Relaxed structures from a DFT study of these cases:
- the reaction Ca* + pyridine(g) → Ca(py)* (py = pyridine) at a top Ca atom (originally bonded to 7 F) on CaF2(111)
- the reaction Ca(py)* + 2 F* → Ca vacancy + CaF2(py)(g) (py = pyridine) at a top Ca atom (originally bonded to 7 F) on CaF2(111)
- the reaction Ca* + 2 F* → Ca vacancy + CaF2(g) at a top Ca atom (originally bonded to 7 F) on CaF2(111)
- the reaction Ca* + 2 F* + pyridine(g) → Ca vacancy + CaF2(py)(g) (py = pyridine) at a top Ca atom (originally bonded to 7 F) on CaF2(111)
- the etch reaction CaF2(s) + pyridine(g) → CaF2(py)(g) (py = pyridine) of bulk CaF2 (Fm-3m)
- a top Ca atom (originally bonded to 7 F) carrying 1 py (py = pyridine) on CaF2(111)

They can include metastable forms and reference structures, such as a clean host or a free molecule. Learned potentials proposed many of the starting structures, and made any amorphous part.

A slab (C5Ca36F72H5N), relaxed in r2SCAN+rVV10 with the first 24 atoms held:
119
Lattice="13.2681 0 0 6.634 11.4905 0 0 0 27.5" pbc="T T F"
F -0.001 0 6.001
F 6.634 0 6
F 3.317 1.915 6
F 9.951 1.915 6.001
F 6.633 3.83 6
F 13.267 3.83 6.002
F 3.317 5.744 6
F 9.951 5.745 6
F 6.634 7.66 6.001
F 13.268 7.66 6.001
F 9.951 9.575 6.001
F 16.585 9.576 6.001
Ca 2.211 -0.001 6.802
Ca 8.845 0 6.802
Ca 5.528 1.914 6.802
Ca 12.162 1.915 6.802
Ca 2.211 3.83 6.802
Ca 8.845 3.83 6.802
Ca 5.528 5.745 6.802
Ca 12.162 5.745 6.802
Ca 8.845 7.66 6.802
Ca 15.479 7.66 6.802
Ca 5.528 9.575 6.802
Ca 12.162 9.575 6.802
F 11.056 -0.001 7.591
F 1.105 1.915 7.589
F 7.739 1.916 7.591
F 4.423 3.83 7.59
F 11.056 3.829 7.591
F 7.739 5.744 7.59
F 14.373 5.745 7.591
F 4.421 7.66 7.591
F 11.055 7.663 7.596
F 7.742 9.575 7.596
F 14.375 9.575 7.589
F 11.055 11.488 7.596
F 2.21 0.001 9.137
F 8.845 -0.001 9.133
F 5.525 1.909 9.134
F 12.162 1.914 9.134
F 2.21 3.83 9.133
F 8.845 3.83 9.134
F 5.528 5.745 9.134
F 12.157 5.752 9.134
F 8.844 7.658 9.137
F 15.478 7.659 9.135
F 5.536 9.574 9.134
F 12.164 9.575 9.137
Ca 7.737 1.914 9.918
Ca 14.37 1.917 9.917
Ca 4.422 3.827 9.918
Ca 11.055 3.833 9.918
Ca 7.738 5.743 9.919
Ca 14.369 5.747 9.92
Ca 4.425 7.661 9.918
Ca 11.049 7.673 9.941
Ca 7.754 9.575 9.94
Ca 14.376 9.573 9.917
Ca 11.049 11.478 9.939
Ca 17.694 11.488 9.92
F 6.633 -0.001 10.71
F 3.316 1.914 10.71
F 9.949 1.914 10.71
F 6.629 3.822 10.705
F 13.26 3.841 10.703
F 3.317 5.742 10.71
F 9.951 5.747 10.714
F 6.635 7.661 10.713
F 13.262 7.661 10.717
F 9.951 9.576 10.733
F 16.597 9.574 10.703
F 6.637 11.486 10.716
F 14.356 1.943 12.235
F 7.725 5.721 12.241
F 14.405 9.574 12.236
F 4.423 0.001 12.286
F 11.055 0.001 12.254
F 7.738 1.919 12.255
F 4.426 3.83 12.256
F 11.053 3.825 12.253
F 14.375 5.745 12.254
F 4.419 7.655 12.252
F 11.047 7.664 12.291
F 7.747 9.568 12.29
Ca 13.267 0.007 13.039
Ca 3.306 1.926 13.026
Ca 9.952 1.913 13.04
Ca 6.631 3.825 13.041
Ca 13.264 3.835 13.038
Ca 9.947 5.734 13.034
Ca 16.582 5.745 13.04
Ca 6.625 7.652 13.031
Ca 13.273 7.663 13.042
Ca 16.589 9.574 13.038
Ca 13.283 11.487 13.025
Ca 9.95 9.572 13.171
F 8.851 0.003 13.85
F 2.173 0.085 13.819
F 12.252 9.588 13.825
F 5.524 1.906 13.879
F 12.157 1.919 13.851
F 8.842 3.825 13.857
F 15.478 3.837 13.85
F 5.524 5.74 13.857
F 12.162 5.739 13.851
F 8.795 7.577 13.857
F 15.485 7.658 13.851
F 18.791 9.571 13.851
H 11.062 11.416 15.552
N 9.97 9.675 15.729
H 8.888 7.974 16.095
C 10.581 10.741 16.254
C 9.369 8.824 16.565
C 10.619 11.001 17.615
C 9.353 9.003 17.942
H 4.494 0.391 17.985
C 9.989 10.113 18.477
H 8.85 8.283 18.574
H 9.995 10.284 19.547

A slab (C5Ca36F72H5N), relaxed in r2SCAN+rVV10 with the first 24 atoms held:
119
Lattice="13.2681 0 0 6.634 11.4905 0 0 0 27.5" pbc="T T F"
F -0.001 0 6.001
F 6.634 0 6
F 3.317 1.915 6
F 9.951 1.915 6.001
F 6.633 3.83 6
F 13.267 3.83 6.002
F 3.317 5.744 6
F 9.951 5.745 6
F 6.634 7.66 6.001
F 13.268 7.66 6.001
F 9.951 9.575 6.001
F 16.585 9.576 6.001
Ca 2.211 -0.001 6.802
Ca 8.845 0 6.802
Ca 5.528 1.914 6.802
Ca 12.162 1.915 6.802
Ca 2.211 3.83 6.802
Ca 8.845 3.83 6.802
Ca 5.528 5.745 6.802
Ca 12.162 5.745 6.802
Ca 8.845 7.66 6.802
Ca 15.479 7.66 6.802
Ca 5.528 9.575 6.802
Ca 12.162 9.575 6.802
F 11.056 0 7.591
F 1.106 1.916 7.59
F 7.739 1.915 7.59
F 4.423 3.829 7.591
F 11.056 3.83 7.591
F 7.738 5.744 7.589
F 14.373 5.745 7.59
F 4.422 7.66 7.591
F 11.055 7.662 7.596
F 7.742 9.574 7.596
F 14.375 9.575 7.589
F 11.054 11.488 7.597
F 2.211 0.001 9.138
F 8.844 0.001 9.135
F 5.524 1.908 9.134
F 12.163 1.916 9.134
F 2.211 3.829 9.134
F 8.844 3.83 9.133
F 5.527 5.746 9.135
F 12.16 5.75 9.135
F 8.844 7.658 9.137
F 15.48 7.66 9.133
F 5.536 9.576 9.135
F 12.164 9.575 9.137
Ca 11.059 0 9.918
Ca 7.736 1.912 9.92
Ca 14.373 1.917 9.919
Ca 4.422 3.827 9.918
Ca 11.056 3.833 9.918
Ca 7.736 5.743 9.917
Ca 14.372 5.746 9.918
Ca 4.426 7.662 9.92
Ca 11.05 7.672 9.94
Ca 7.755 9.575 9.941
Ca 14.377 9.576 9.917
Ca 11.049 11.477 9.941
F 3.318 1.912 10.715
F 9.951 1.917 10.71
F 6.627 3.818 10.703
F 13.263 3.838 10.706
F 9.95 5.745 10.71
F 16.583 5.746 10.71
F 6.637 7.664 10.716
F 13.268 7.661 10.709
F 9.952 9.573 10.734
F 16.598 9.576 10.704
F 6.635 11.489 10.713
F 13.263 11.489 10.717
F 14.361 1.937 12.24
F 7.721 5.716 12.233
F 14.407 9.576 12.235
F 11.053 0.006 12.253
F 7.742 1.913 12.255
F 4.42 3.835 12.253
F 11.061 3.829 12.256
F 14.373 5.741 12.256
F 4.421 7.657 12.254
F 11.058 7.659 12.287
F 7.748 9.582 12.291
F 11.047 11.486 12.292
Ca 13.26 0.007 13.033
Ca 3.315 1.925 13.034
Ca 9.949 1.915 13.041
Ca 6.631 3.824 13.039
Ca 13.266 3.834 13.041
Ca 3.319 5.745 13.041
Ca 9.94 5.733 13.027
Ca 6.634 7.652 13.04
Ca 13.284 7.663 13.027
Ca 16.591 9.576 13.039
Ca 13.274 11.486 13.042
Ca 9.95 9.577 13.171
F 5.53 1.921 13.848
F 8.807 7.573 13.821
F 12.255 9.563 13.826
F 18.791 9.578 13.849
F 8.853 0.001 13.852
F 2.161 0.084 13.856
F 12.16 1.92 13.856
F 8.845 3.824 13.852
F 15.477 3.834 13.858
F 5.524 5.739 13.852
F 12.159 5.753 13.876
F 15.486 7.656 13.851
H 11.019 7.708 15.544
N 9.975 9.479 15.724
H 8.942 11.209 16.095
C 10.586 8.412 16.249
C 9.428 10.361 16.565
C 10.681 8.186 17.612
C 9.468 10.215 17.945
H 11.19 7.305 17.981
C 10.109 9.108 18.479
H 9.006 10.959 18.581
H 10.16 8.962 19.551

A molecule (C5CaF2H5N), relaxed in r2SCAN+rVV10:
14
C5CaF2H5N
Ca -0.89 -2.86 -0.801
F -2.079 -3.382 -2.339
F 0.205 -3.533 0.772
N -0.286 -0.511 -0.315
C 0.515 -0.447 0.763
C 1.002 0.754 1.254
C 0.652 1.933 0.611
C -0.175 1.871 -0.503
C -0.619 0.631 -0.929
H 0.753 -1.404 1.221
H 1.644 0.758 2.124
H 1.018 2.887 0.971
H -0.473 2.765 -1.034
H -1.267 0.54 -1.795
